We ran SevenNet-l3i5 (machine-learned potential) on a neutral missing scandium atom in Sc$_2$Ge$_2$Te$_5$ (space group P$\bar{3}$m1) (36-atom cell, from the pure elements) (remark: doubtful: it includes the strain energy of another functional's geometry) and found that its formation energy is 3.8 eV.
We ran PBEsol on Sn substituting for Bi in rhombohedral BiAlO3 (space group R3c) (1 in 8) and found that its lattice constant a is 5.354 Å, its lattice constant c is 13.23 Å, its mean distance from the doped site to its 6 nearest neighbours is 2.311 Å and its change in volume per atom is -0.414 %.
We ran PBEsol on VTiO$_4$ (space group Pc) and found that its magnetic moment is 0.2 μB per atom.
When Zn substituting for Li in LiZrSiP (space group P4/nmm) (1 in 8) is calculated with LDA, the lattice constant a is 3.543 Å, the lattice constant c is 9.559 Å, the mean distance from the doped site to its 8 nearest neighbours is 2.481 Å and the change in volume per atom is -0.056 %.
When tin on the indium site in InZnScO$_4$ (space group R3m) (1 in 4) is calculated with LDA (remark: doubtful: it includes the strain energy of another functional's geometry), the substitution energy is 1.1 eV.
When wurtzite indium(III) nitride(10$\bar{1}$0) (space group P6$_3$mc) (12.4 Å film) is calculated with HSE06, the ionization energy is 5.7 eV.
When GaIn$_5$Se$_4$S$_2$ (space group Cm) is calculated with PBE+D3(BJ), the computed smallest direct gap is 0.501 eV.
When a sheet of HfVS4 (space group C2/m) (1 layer) is calculated with SevenNet-0 (machine-learned potential) (remark: doubtful: it includes the strain energy of another functional's geometry), the formation energy is -1.2 eV per atom.
When MoHfSi (space group Pnma) is calculated with r²SCAN, the density of states within about 0.4 eV of the Fermi level is 0.400 states/eV per atom.
When hcp zinc metal(10$\bar{1}$0) (6.8 Å film) is calculated with LDA (remark: doubtful), the density of states within about 0.4 eV of the Fermi level is 0.312 states/eV per atom.
We ran PBE+D3 on ordered In$_{0.5}$Al$_{0.5}$Sb(11$\bar{2}$0) (space group R3m) (6.8 Å film) (remark: doubtful: it includes the strain energy of another functional's geometry) and found that its surface energy is 0.6 J/m².
When a neutral missing tantalum atom in Ta$_2$ZrC$_3$ (space group P$\bar{3}$m1) (24-atom cell, from the pure elements) is calculated with SevenNet-l3i5 (machine-learned potential), the formation energy is 5.1 eV.